| Formula | Theory | Remark | Result |
|---|---|---|---|
| Im-3m V(100) on Fm-3m SrO(100) | r2SCAN+rVV10 with HSE06 band edges | this method failed a lab check: a barrier's change between two metals on one substrate | Schottky barrier height for electrons 0.364 eV; Schottky barrier height for holes 4.41 eV |
| Ru(0001) bonded to baryte-structured BaSO4(100) | r2SCAN+rVV10 with HSE06 band edges | - | Schottky barrier height for electrons 3.23 eV |
| monolayer MoSe2 on Sn(101) | r2SCAN+rVV10 with HSE06 band edges | this method failed a lab check: a barrier's change between two contacts, against spectra | Schottky barrier height for electrons 0.774 eV; Schottky barrier height for holes 1.03 eV |
| tetragonal BaSrTi2O6(110) [perovskite (100)] covered by tetragonal ZrAl3(001) | r2SCAN+rVV10 with HSE06 band edges | this method failed a lab check: a barrier's change between two metals on one substrate | Schottky barrier height for electrons 0.150 eV; Schottky barrier height for holes 3.16 eV |
| Mg(0001) bonded to orthorhombic perovskite-structured SrHfO3(001) | r2SCAN+rVV10 with HSE06 band edges | - | Schottky barrier height for electrons 1.05 eV |
| Ru(0001) bonded to rhombohedral perovskite-structured LaAlO3(10−10) | r2SCAN+rVV10 with HSE06 band edges | - | Schottky barrier height for electrons 2.30 eV |
| NbC contact to CdTe(001) | r2SCAN with HSE06 band edges | this method failed a lab check: a barrier's change between two contacts on one III–V crystal; this method failed a lab check: a barrier's change between two nitrides or other such compounds on Si or Ge | Schottky barrier height for electrons 0.182 eV; Schottky barrier height for holes 1.06 eV |
| cubic Mg2Sn(111) covered by fcc Cu(111) | r2SCAN+rVV10 with HSE06 band edges | this method failed a lab check: a barrier's change between two metals on one substrate | Schottky barrier height for electrons -0.0758 eV; Schottky barrier height for holes 0.117 eV |
| trigonal SrMg2As2(10-11) covered by CsCl-type PrCd(100), coincidence cell 3 | r2SCAN+rVV10 with HSE06 band edges | this method failed a lab check: a barrier's change between two metals on one substrate; 4f levels left out | Schottky barrier height for electrons 0.140 eV; Schottky barrier height for holes 1.72 eV |
| Cd(0001) bonded to bixbyite-structured Sc2O3(110) | r2SCAN+rVV10 with HSE06 band edges | - | Schottky barrier height for electrons 2.31 eV |
| Pd(111) bonded to In2O3(0001) (corundum type) | r2SCAN+rVV10 with HSE06 band edges | - | Schottky barrier height for electrons 0.683 eV |
| monolayer phosphorene on TaN(100) | r2SCAN+rVV10 with HSE06 band edges | the sheet didn't stay whole; this method failed a lab check: a barrier's change between two contacts, against spectra | Schottky barrier height for electrons 0.387 eV; Schottky barrier height for holes 1.13 eV |
| Pnma HfSi(001) on P-3m1 BaMg2P2(0001) | r2SCAN+rVV10 with HSE06 band edges | this method failed a lab check: a barrier's change between two metals on one substrate | Schottky barrier height for electrons 0.322 eV; Schottky barrier height for holes 1.43 eV |
| SnSe2 monolayer in contact with HfTe2 | r2SCAN+rVV10 with HSE06 band edges | this method failed a lab check: a barrier's change between two contacts, against spectra | Schottky barrier height for electrons 0.212 eV; Schottky barrier height for holes 1.22 eV |
| rhombohedral RbLaO2(10-14) covered by orthorhombic Ti3B4(001), coincidence cell 2 | r2SCAN+rVV10 with HSE06 band edges | this method failed a lab check: a barrier's change between two metals on one substrate | Schottky barrier height for electrons 0.511 eV; Schottky barrier height for holes 4.23 eV |
| Ag(111) bonded to zircon-structured HfSiO4(101) | r2SCAN+rVV10 with HSE06 band edges | - | Schottky barrier height for electrons 3.69 eV |
| cubic BaSnO3(100) covered by hexagonal NbAu2(11-20) | r2SCAN+rVV10 with HSE06 band edges | this method failed a lab check: a barrier's change between two metals on one substrate | Schottky barrier height for electrons -0.0969 eV; Schottky barrier height for holes 2.68 eV |
| cubic ErNiSb(110) covered by hexagonal LaGa2(10-12) | r2SCAN+rVV10 with HSE06 band edges | this method failed a lab check: a barrier's change between two metals on one substrate; 4f levels left out | Schottky barrier height for electrons 0.173 eV; Schottky barrier height for holes 0.225 eV |
| Pm-3m HoRh(110) on F-43m TiNiSn(110) | r2SCAN+rVV10 with HSE06 band edges | this method failed a lab check: a barrier's change between two metals on one substrate; 4f levels left out | Schottky barrier height for electrons 0.0962 eV; Schottky barrier height for holes 0.499 eV |
| rhombohedral NaRhO2(10-14) covered by AlB2-type YSi2(10-10), coincidence cell 2 | r2SCAN+rVV10 with HSE06 band edges | this method failed a lab check: a barrier's change between two metals on one substrate | Schottky barrier height for electrons 1.97 eV; Schottky barrier height for holes 1.28 eV |
| rhombohedral InGaZnO4(11-20) covered by tetragonal ZrAl3(101) | r2SCAN+rVV10 with HSE06 band edges | this method failed a lab check: a barrier's change between two metals on one substrate | Schottky barrier height for electrons -0.0852 eV; Schottky barrier height for holes 3.07 eV |
| hexagonal CaTa4O11(10-12) covered by cubic HfRu(100) | r2SCAN+rVV10 with HSE06 band edges | this method failed a lab check: a barrier's change between two metals on one substrate | Schottky barrier height for electrons 0.444 eV; Schottky barrier height for holes 4.51 eV |
| Au(001) bonded to B-type pentoxide-structured Nb2O5(100) | r2SCAN+rVV10 with HSE06 band edges | - | Schottky barrier height for electrons 0.364 eV |
| tetragonal AgGaSe2(101) covered by bcc Ta(110) | r2SCAN+rVV10 with HSE06 band edges | this method failed a lab check: a barrier's change between two metals on one substrate | Schottky barrier height for electrons 0.462 eV; Schottky barrier height for holes 0.926 eV |
| rhombohedral CuGaO2(01-12) covered by orthorhombic CrB(010) | r2SCAN+rVV10 with HSE06 band edges | this method failed a lab check: a barrier's change between two metals on one substrate | Schottky barrier height for electrons 0.660 eV; Schottky barrier height for holes 1.78 eV |
| Fd-3m LaRh2(111) on R-3m GaGeTe(0001) | r2SCAN+rVV10 with HSE06 band edges | this method failed a lab check: a barrier's change between two metals on one substrate | Schottky barrier height for electrons 0.299 eV; Schottky barrier height for holes 0.505 eV |
| monoclinic NdS2(100) covered by C15 MgCu2(100) | r2SCAN+rVV10 with HSE06 band edges | this method failed a lab check: a barrier's change between two metals on one substrate; 4f levels left out | Schottky barrier height for electrons -0.402 eV; Schottky barrier height for holes 1.42 eV |
| P63/mmc Ti(0001) on 6H SiC(10-10) | r2SCAN+rVV10 with HSE06 band edges | this method failed a lab check: a barrier's change between two metals on one substrate | Schottky barrier height for electrons 0.979 eV; Schottky barrier height for holes 1.94 eV |
| rhombohedral CaCN2(01-12) covered by C15 YNi2(100) | r2SCAN+rVV10 with HSE06 band edges | this method failed a lab check: a barrier's change between two metals on one substrate | Schottky barrier height for electrons 1.87 eV; Schottky barrier height for holes 2.98 eV |
| tetragonal HfO2(101) covered by hexagonal Ti2AlC(0001), coincidence cell 2 | r2SCAN+rVV10 with HSE06 band edges | this method failed a lab check: a barrier's change between two metals on one substrate | Schottky barrier height for electrons 1.38 eV; Schottky barrier height for holes 4.93 eV |
| Fm-3m Au(111) on P-1 Te3SeO8(001) | r2SCAN+rVV10 with HSE06 band edges | this method failed a lab check: a barrier's change between two metals on one substrate | Schottky barrier height for electrons 1.62 eV; Schottky barrier height for holes 2.30 eV |
| Cu(111) bonded to paratellurite-structured TeO2(100) | r2SCAN+rVV10 with HSE06 band edges | - | Schottky barrier height for electrons 1.61 eV |